Simulation summary

Q: What does SevenNet-0 (machine-learned potential) give for orthorhombic NbO8TiV2 (Pmmm, #47)?
A: The atomic volume is 11.2 Å^3/atom.

Q: What does PBE give for monoclinic AlCo2Ni (C2/m, #12)?
A: The magnetization M is 0.73 μB/atom.

Q: What does PBEsol give for Pt3SSe5 (P3m1)?
A: The D(E) averaged from about 0.2 eV below to about 0.2 eV above E_F is 0.214 states/eV per atom.

Q: What does PBE+D3(BJ) give for a 2D form of BrCuTe2?
A: The theoretical E_g is 0.92 eV.